First-principles data

amorphous SiO2 with 4.1 OH per nm², tetrakis(dimethylamido)zirconium adsorbed, 1.45 nm² cell / r²SCAN+rVV10 (remark: one patch of a glass that a learned potential made; the slab has a lower form) / shortest nitrogen–hydrogen distance, from the molecule to the surface: 1.61 Å / largest Zr-N bond stretch on adsorption: 3 % / Bader net charge of the adsorbate: 0.19 e
amorphous HfO2 with 6.7 OH per 100 Å² of surface, tetrakis(dimethylamido)hafnium adsorbed on a full inhibitor layer of methanethiol (bound by MeSH + OH* → CH3S* + H2O; 3.3 per nm²), less one molecule per cell,, A = 1.19 nm² per cell / r²SCAN+rVV10 (remark: one patch of a glass that a learned potential made) / shortest nitrogen–hydrogen distance, from the molecule to the surface: 1.73 Å / precursor Hf height relative to the top of the undisturbed layer (highest heavy atom): 0.5 Å / Bader net charge of the adsorbate: 0.07 e
a-Si3N4 with 4.3 NH2/nm² and 4.3 NH/nm², (dimethylamino)dimethyl(octyl)silane adsorbed, A = 2.33 nm² per cell / r²SCAN+rVV10 (remark: one patch of a glass that a learned potential made; the slab has a lower form) / shortest nitrogen–hydrogen distance, from the molecule to the surface: 2.21 Å / Bader net charge of the adsorbate: -0.02 e
H-passivated Ge(100)-2×1 with each dimer atom bonded to one H, (dimethylamino)trimethylsilane adsorbed, A = 1.28 nm² per cell / r²SCAN+rVV10 / shortest nitrogen–hydrogen distance, from the molecule to the surface: 2.22 Å
Cu2O(100) with 5.6 bridging OH per nm² (a model of copper's native oxide), tetrakis(dimethylamido)hafnium adsorbed on a full inhibitor layer of bis(dimethylamino)dimethylsilane (bound by SiMe2(NMe2)2 + H* → SiC4H12N* + C2H7N; 1.4 per nm²), less one molecule per cell,, 1.43 nm² cell / r²SCAN+rVV10 / shortest nitrogen–hydrogen distance, from the molecule to the surface: 1.77 Å / shortest hafnium–oxygen distance, from the molecule to the surface: 2.40 Å / precursor Hf height relative to the top of the undisturbed layer (highest heavy atom): -0.5 Å / Bader net charge of the adsorbate: 0.05 e
GaN(0001), with OH on three in four of the top Ga atoms and H2O on the rest, (dimethylamino)trimethylsilane adsorbed, 1.05 nm² cell / r²SCAN+rVV10 (remark: the polar slab has an unscreened field; the slab has a lower form) / shortest nitrogen–hydrogen distance, from the molecule to the surface: 1.92 Å / Bader net charge of the adsorbate: 0.05 e
Si0.5Ge0.5(100), with OH on each dimer's Si and H on its Ge, on alternate sides of the row, (dimethylamino)trimethylsilane adsorbed, 1.22 nm² cell / r²SCAN+rVV10 (remark: one random arrangement of the alloy) / shortest nitrogen–hydrogen distance, from the molecule to the surface: 1.64 Å